Computed values

V$_6$MnIn (space group Pm$\bar{3}$), $\mathrm{Va_{Mn}}^{×}$ center, 32 atoms per supercell / PBEsol / N(E) within ~0.4 eV of E$_F$: 1.070 states/eV per atom
Ag$_2$ZnF$_5$ (space group Cmcm) / r2SCAN / N(E) within ~0.4 eV of E$_F$: 0.460 states/eV per atom
Ir$_3$Co$_{11}$ (space group P$\bar{6}$m2), $\mathrm{Au_{Ir}}$ center (site 1 of 2), 8.33% Au doping / r2SCAN (remark: doubtful: differences from other cells or methods may come from unequal k-meshes, smearings or other settings) / N(E) within ~0.4 eV of E$_F$: 0.877 states/eV per atom / spin polarization around the Fermi energy: -53.27 % / total spin magnetic moment of the cell: 85.38 μB / highest spin moment of any atom: 2.061 μB
Mg$_3$Au$_2$In$_4$ (space group C2/m) / LDA / N(E) within ~0.4 eV of E$_F$: 0.324 states/eV per atom